Calculated properties

[HSE06 with spin–orbit coupling] Mg0.625Hg0.375Te–Mg0.3125Cd0.6875Te heterointerface, (001) orientation, at the in-plane lattice constant of Mg0.625Hg0.375Te: conduction-band offset (Mg0.3125Cd0.6875Te minus Mg0.625Hg0.375Te) = 0.280 eV, valence-band offset (Mg0.625Hg0.375Te minus Mg0.3125Cd0.6875Te) = 0.009 eV, calculated Eg(Hg0.375Mg0.625Te) = 1.455 eV, calculated Eg(Cd0.6875Mg0.3125Te) = 1.744 eV
[r2SCAN+rVV10 with HSE06 band edges] P63mc GaN(0001)A on Pnma Li3PO4(101): valence-band offset (GaN minus Li3PO4) = 2.27 eV, conduction-band offset (GaN minus Li3PO4) = -2.49 eV
[r2SCAN+rVV10] P-3m1 TiTe2(0001) on Fm-3m Ag(111): work of separation W_sep = 0.99 J/m^2, minimum distance across the interface d_min = 2.78 Å, contact potential difference (CPD) = 0.55 eV
[r2SCAN+rVV10] BaNb2O6(010) [C222_1]/BaF2(110) [Fm-3m]: work of separation W_sep = 0.90 J/m^2, minimum distance across the interface d_min = 2.11 Å, potential step due to the interface dipole = 1.73 eV
[hybrid DFT (HSE06)] C in place of Ge or Si at the interface of Ge on Si0.25Ge0.75(001), 1.59×10¹⁴ per cm² (remark: the alloy is an ordered stand-in): E_rel (Ge site, Si0.25Ge0.75 interior, main interface site = 0) = 0.02 eV, energy difference ΔE (Si site in the 2nd Si0.25Ge0.75 atomic plane minus main interfacial site) = 0.01 eV, relative energy E_rel at the germanium site in the 1st atomic plane of Si0.25Ge0.75 (main interface site taken as zero) = 0.00 eV, site energy w.r.t. the main interface site (substitutional, bulk-like Ge) = 0.13 eV
[DFT (r2SCAN)] crystalline Ru3Ta on top of HfSiO4, interfacial oxygen 2 nm⁻² (remark: a learned potential made the glass): separated-electrode WF = 4.844 eV, work of adhesion Wad for rigid separation = 1.738 J/m^2
[DFT (r2SCAN)] Mn3Ni on amorphous ZrO2 (remark: a learned potential made the glass; this method failed a lab check: effective work function on HfO₂): eWF = 4.281 eV
[DFT (r2SCAN)] Pb3Ta on top of Al2O3 (remark: a learned potential made the glass; this method failed a lab check: effective work function on HfO₂): eWF = 4.193 eV